Calculated properties

Co(CO)3(NO)/CH3CH(CH3)OH thermal ALD process for Co on Co(0001), doses: 10 Pa for 2 s then 100 Pa for 10 s, with 5 s purges by a mean-field microkinetic model on RPBE//rev-vdW-DF2 (worse than guessing on published processes) (remark: this model missed its lab check; the model has no sink for the precursor's carbon, so any that stays limits growth; unlimited, CVD-like growth from an endless supply of gas) → net Co growth per cycle at 400 °C 65 atoms/nm²
thermal ALD of CoSi2 on Co/Si-terminated CoSi2(110) from Co(acac)2, then SiHCl3, then H2, doses: 10 Pa for 2 s then 100 Pa for 10 s then 100 Pa for 10 s, with 5 s purges, acac: acetylacetonate by a mean-field microkinetic model on RPBE//rev-vdW-DF2 (worse than guessing on published processes) (remark: this model missed its lab check; the model has no sink for the precursor's carbon, so any that stays limits growth; some by-products' volatility is assumed; saturation is unsure, as dense layers rebuild the surface; etching; that may be false, as this functional puts deposition too far uphill; etching may be this functional's error) → net Co growth per cycle at 400 °C -0.19 atoms/nm², net Si growth per cycle at 400 °C -0.39 atoms/nm²
thermal ALD of CoSi on Co/Si-terminated CoSi(100) from CoCp(CO)2, then SiH4, then H2, doses: 10 Pa for 2 s then 100 Pa for 10 s then 100 Pa for 10 s, with 5 s purges by a mean-field microkinetic model on RPBE//rev-vdW-DF2 (worse than guessing on published processes) (remark: this model missed its lab check; growth from the precursor alone may be false; the model has no sink for the precursor's carbon, so any that stays limits growth; self-limited growth, off the film's composition, with solid SiC favoured) → net Co growth per cycle at 200 °C 1.9 atoms/nm², net Si growth per cycle at 200 °C 3.8 atoms/nm²